Simulation summary

Crystal & Symmetry & System & Method & Remark & Result \\
\hline
tetragonal Al1 Ga1 Pt2 Sr1 & I$\bar{4}$m2, tetragonal & point defect Ir$_{\mathrm{Pt}}$, on 1 of 10 sublattice sites & r²SCAN+SOC & doubtful: it includes the strain energy of another functional's geometry & substitution energy 0.84 eV \\
monoclinic Sb1 Sc1 Se3 & Cm, monoclinic & - & r²SCAN+D3(BJ)-ATM & - & volume 25.6 Å³ per atom \\
monoclinic Hf1 Nb2 Sn1 (010) surface & P2$_{1}$/m, monoclinic & 7.2 Å thick film & SCAN+rVV10 & - & work function 3.97 eV \\
orthorhombic Ge1 Ni3 Pd2 Si3 & Amm2, orthorhombic & - & LAK & doubtful: it includes the strain energy of another functional's geometry & formation energy -0.21 eV per atom \\
trigonal O2 Sr1 Zn1 & P3$_{1}$21, trigonal & point defect N$_{\mathrm{O}}$, on 1 of 18 sublattice sites & DFT-r2SCAN & - & substitution energy 4.93 eV \\
L12 Pt$_{3}$Sn & - & point defect Ag$_{\mathrm{Sn}}$, on 1 of 8 sublattice sites & SevenNet-l3i5 (machine-learned potential) & - & substitution energy 1.49 eV \\
In3Se2S2 & R3m & neutral In vacancy (site 2 of 4), 28-atom cell & DFT-PBEsol & - & density of states within about 0.4 eV of the Fermi level 0.155 states/eV per atom \\
Au5Cu & P-62m & Ag substituting for Au (next to 9 Au and 3 Cu), 1 in 30 & MACE-MPA-0 (machine-learned potential) & - & substitution energy -0.06 eV \\
hexagonal Al3 Au1 Rh2 Zr3 & P$\bar{6}$2m, hexagonal & - & r²SCAN+SOC & - & density of states within about 0.4 eV of the Fermi level 0.372 states/eV per atom \\
Zr3Au2Zn4 & C2/m & (001) surface, 21.0 Å film & optB88-vdW & doubtful: it includes the strain energy of another functional's geometry & surface energy 1.66 J/m² \\
trigonal Ba6 Pd2 Zn1 (11$\bar{2}$0) surface & P$\bar{3}$1m, trigonal & 3.9 Å thick film & DFT-HSE06 & - & work function 2.29 eV \\
tetragonal As1 Cu1 Pd1 Sb1 Sr1 (100) surface & P4/nmm, tetragonal & 9.0 Å thick film & DFT-HSE06 & - & work function 4.19 eV \\
scrutinyite-type SnO$_{2}$ & - & point defect W$_{\mathrm{Sn}}$, on 1 of 8 sublattice sites & mBEEF & doubtful: differences from other cells or methods may come from unequal k-meshes, smearings or other settings & largest spin moment on one atom 1.416 μB \\
cubic Al1 Ir1 V6 & Pm$\bar{3}$, cubic & point defect v$_{\mathrm{Ir}}^{0}$, pure-element reservoirs, 32-atom supercell & optB88-vdW & doubtful: it includes the strain energy of another functional's geometry & formation energy 5.17 eV \\
tetragonal Fe2 Ni7 Pt5 & P4/mmm, tetragonal & point defect Zn$_{\mathrm{Ni}}$ (site 3 of 4), doped with 7.14% zinc & DFT-PBEsol & - & density of states within about 0.4 eV of the Fermi level 1.245 states/eV per atom; spin polarisation near the Fermi level -36.89 %; net spin moment of the cell 21.79 μB; largest spin moment on one atom 2.797 μB \\
Zn3GeSb4 & I-42m & neutral Sb-on-Zn antisite (site 1 of 2), 32-atom cell & DFT-r2SCAN & - & mean outward shift of the defect site's first shell of neighbours 0.224 Å; largest shift of a host atom 0.225 Å \\
V3Ni & Pm-3n & - & PBEsol+DMFT & - & largest lasting moment of a d shell in the paramagnet 0.294 μB; largest instantaneous moment of a d shell 1.905 μB; mass enhancement of the quasiparticles 1.376 \\
hexagonal Ag1 Cu2 Sr3 Zn3 & P$\bar{6}$2c, hexagonal & - & HSE12s & - & computed band gap 0.00 eV \\
Nb2WMo3 & Cmmm & (010) surface, 20.2 Å film & DFT-HSE06 & doubtful & density of states within about 0.2 eV of the Fermi level 0.466 states/eV per atom \\
cubic I1 K2 La1 O6 & Fm$\bar{3}$m, cubic & point defect N$_{\mathrm{O}}$, doped with 4.17% nitrogen & r²SCAN0 & - & net spin moment of the cell 1 μB; largest spin moment on one atom 0.594 μB \\
tetragonal Sn2 V1 (101) surface & I4/mcm, tetragonal & 10.3 Å thick film & HSE12s & - & computed band gap 0.00 eV \\
monoclinic Cd5 S2 Se3 & Cm, monoclinic & - & DFT-HSE06 & - & computed widest gap near the Fermi level 1.571 eV; computed gap between filled and empty levels 1.571 eV \\
CaAg2GeS4 & I222 & - & DFT-r2SCAN & - & volume 21.9 Å³ per atom \\
cubic N8 U1 W3 & Pm$\bar{3}$m, cubic & - & TM & doubtful: the cell and its end members may not have kept one structure & energy of mixing from UN2 and WN2 in the Fm-3m structure 44.10 meV/atom \\